Within DFT-r2SCAN, Ba4Ir6O19 (I23) is found to have a V_zz(Ba) of 0.66 ×10²¹ V/m², a (V_xx − V_yy)/V_zz at the Ba site of 0.25, a magnitude of the Ba quadrupole coupling constant of 3.75 MHz, a highest nuclear quadrupole resonance frequency of barium of 1.89 MHz, a V_zz(Ir) of -21.5 ×10²¹ V/m² and a (V_xx − V_yy)/V_zz at the Ir site of 0.41. Within r²SCAN+U, Fr2O12SrV4 (P4/mmm) (temperature: 300 K) is found to have a cutoff frequency for 50% of the phonon heat transport in 100 nm grains of 103 cm^-1 and a cutoff frequency for 90% of the phonon heat transport in 100 nm grains of 833 cm^-1. Within DFT-r2SCAN, Y4Ru2Au (R-3m) is found to have a magnitude of the Au quadrupole coupling constant of 11.3 MHz and a highest nuclear quadrupole resonance frequency of gold of 5.64 MHz. 189Os Mössbauer spectroscopy of Li8O6Os (P-1) was studied in DFT-r2SCAN, where its e²qQ for Os equals 17.72 mm/s, its V_zz(Os) equals 24.9 ×10²¹ V/m² and its (V_xx − V_yy)/V_zz at the Os site equals 0.45. Within DFT-r2SCAN, Sr6Pd2Pt (Pnnm) is found to have a V_zz(Pt) of 4.22 ×10²¹ V/m² and a (V_xx − V_yy)/V_zz at the Pt site of 0.81. Within r²SCAN+U, Cu2Eu3P4Zn2 (P-3m1) is found to have a Curie temperature T_C of 33 K, a mean-field critical temperature of 42 K and a bandwidth of spin-wave excitations of 5.1 meV. Within HSE06 + SOC, conduction-band electrons in AlN3Ti4 (P63/mmc) is found to have a (PF/τ)_max (300 K) of 9.1 ×10¹⁰ W/(m K² s), a (PF/τ)_max (600 K) of 22 ×10¹⁰ W/(m K² s) and a (PF/τ)_max (900 K) of 32 ×10¹⁰ W/(m K² s). Within r²SCAN + SOC, As4FeLa4O4Ru3 (P-42m) is found to have a m_L(Fe) with spins along the c direction of 0.044 μ_B. Cr2MnIrN (Pmm2) was studied in DFT-r2SCAN, where its magnitude of the Ir quadrupole coupling constant equals 80.8 MHz and its highest nuclear quadrupole resonance frequency of iridium equals 41.7 MHz. Within r²SCAN + SOC, holes in MoSe4W (P-3m1) (remark: The undoped crystal's own electrons and holes change the coefficient by 10 μV/K or more up to 10¹⁸ per cm³ at 900 K, and the second set's often at heavier doping and lower temperature too. Those values hang on the gap, and on giving electrons and holes the same relaxation time. r2SCAN usually makes a gap too narrow. HSE06 gives these bands a gap of 1.31 eV) is found to have a peak thermoelectric power factor per relaxation time at 300 K for a thermopower magnitude of 100 μV/K or more of 5.6 ×10¹⁰ W/(m K² s). C36H34O4 (P-1) was studied in r²SCAN+rVV10 shifted to the HSE06 gap, where its n(589 nm) at 38° from c equals 1.77, its refractive index for 589 nm light polarised at an angle of 12° to the b-axis equals 2.09 and its refractive index for 589 nm light polarised at an angle of 39° to the a-axis equals 5.83. Within DFT-r2SCAN, Mo2MnB2 (Immm) is found to have a universal elastic anisotropy index of 0.64. Br6IrMn (P-31m) was studied in r²SCAN+U+rVV10, where its magnitude of the Ir quadrupole coupling constant equals 184 MHz and its highest nuclear quadrupole resonance frequency of iridium equals 92.1 MHz. Within DFT-r2SCAN, LaOSe2Ti (C2/m) is found to have a VBM offset between the two spin channels of 0.20 eV and an energy of the other spin channel's band edge above the conduction band minimum of 0.05 eV. Within r²SCAN with HSE06 band edges, interstitial H in Ag2HfF6 (P-62m) is found to have a (+/-) thermodynamic transition level below the conduction band edge of 1.10 eV. Within DFT-HSE06, Ca6N3Se (P21/m) is found to have a calculated minimum direct energy gap of 1.41 eV. Within r²SCAN+rVV10, RbAuNpS3 (Cmcm) is found to have a magnitude of the Au quadrupole coupling constant of 237 MHz and a highest nuclear quadrupole resonance frequency of gold of 119 MHz. IrRh2 (P-3m1) was studied in DFT-r2SCAN, where its V_zz(Rh) equals -0.39 ×10²¹ V/m², its V_zz(Ir) equals 4.23 ×10²¹ V/m², its (V_xx − V_yy)/V_zz at the Ir site equals 0.00, its magnitude of the Ir quadrupole coupling constant equals 83.5 MHz and its highest nuclear quadrupole resonance frequency of iridium equals 41.8 MHz. Within HSE06 + SOC, In0.4375Al0.5625P/Al0.875Ga0.125As on GaAs(001) is found to have a band offset CBM(Al0.875Ga0.125As) − CBM(In0.4375Al0.5625P) of 0.035 eV. Within r²SCAN+rVV10 shifted to the HSE06 gap, C18H10O4 (P-1) is found to have an index of refraction at 589 nm of 3.10. Mn2(SO4)3 (R-3) (at 600 K) was studied in r²SCAN+U, where its intragrain lattice thermal conductivity along a for a grain size of 100 nm equals 1.3 W m-1 K-1, its lattice thermal conductivity κ_L of an individual 100 nm crystallite along the b axis equals 1.3 W m-1 K-1 and its lattice thermal conductivity along the c axis within a single 100 nm grain equals 1.1 W m-1 K-1. Al8Co2Fe (Immm) was studied in r²SCAN + SOC, where its MAE density equals 0.021 MJ/m³ and its magneto-crystalline anisotropy energy E_MCA equals 0.020 meV per magnetic atom. Within DFT-r2SCAN, PtRh2Zn4 (I4/mmm) is found to have a V_zz(Pt) of 21.2 ×10²¹ V/m² and a (V_xx − V_yy)/V_zz at the Pt site of 0.00. Holes in As4CdGa4S (R3m) was studied in r²SCAN + SOC (remark: The undoped crystal's own electrons and holes change the coefficient by 10 μV/K or more up to 10¹⁸ per cm³ at 900 K, and the second set's often at heavier doping and lower temperature too. Those values hang on the gap, and on giving electrons and holes the same relaxation time. r2SCAN usually makes a gap too narrow. HSE06 gives these bands a gap of 1.17 eV), where its peak thermoelectric power factor per relaxation time at 900 K for a thermopower magnitude of 100 μV/K or more equals 26 ×10¹⁰ W/(m K² s). Within r²SCAN+rVV10, Cl6EuKRb2 (R-3m) is found to have an average Bader volume of Rb of 30.4 Å^3, an average Bader volume of K of 20.4 Å^3, an average Bader volume of Eu of 16.5 Å^3 and an average Bader volume of Cl of 36.2 Å^3. CaMnOS (Pnma) was studied in r²SCAN + SOC, where its MAE density equals 0.0099 MJ/m³ and its magneto-crystalline anisotropy energy E_MCA equals 0.0045 meV per magnetic atom. Conduction-band electrons in Ge2Sb2Se5 (P-3m1) was studied in r²SCAN + SOC (remark: The undoped crystal's own electrons and holes change the coefficient by 10 μV/K or more up to 10¹⁹ per cm³ at 600 K and up to 10¹⁹ at 900 K, and the second set's often at heavier doping and lower temperature too. Those values, of which some even have their sign reversed, hang on the gap, and on giving electrons and holes the same relaxation time. r2SCAN usually makes a gap too narrow. HSE06 gives these bands a gap of 0.38 eV), where its thermoelectric power at 300 K and a carrier density of 1e+21 cm⁻³ equals -43 μV K⁻¹. Within DFT-r2SCAN, Ga3Rh4V (P4/mmm) is found to have an average spin moment per V atom including induced moments of 2.17 μ_B. Within r²SCAN+rVV10, PdSe2/In2Se3-oct bilayer is found to have an interfacial dipole step ΔV of -0.075 eV. CaGa4Ir2Rh (R-3m) was studied in DFT-r2SCAN, where its magnitude of the Ir quadrupole coupling constant equals 24.8 MHz and its highest nuclear quadrupole resonance frequency of iridium equals 12.4 MHz. melt-quenched amorphous Si0.76Al0.18La0.06O0.979N0.6 was studied in r²SCAN+U with HSE06's shift (remark: a learned potential made the glass), where its calculated Tauc gap equals 5.246 eV and its index of refraction at 633 nm equals 1.756. Holes in PdSO3 (palladium sulfite) (P21/m) was studied in HSE06 + SOC, where its thermoelectric power at 900 K and a carrier density of 1e+18 cm⁻³ equals 748 μV K⁻¹, its thermoelectric power at 900 K and a carrier density of 1e+19 cm⁻³ equals 550 μV K⁻¹, its thermoelectric power at 900 K and a carrier density of 1e+20 cm⁻³ equals 353 μV K⁻¹ and its thermoelectric power at 900 K and a carrier density of 1e+21 cm⁻³ equals 169 μV K⁻¹.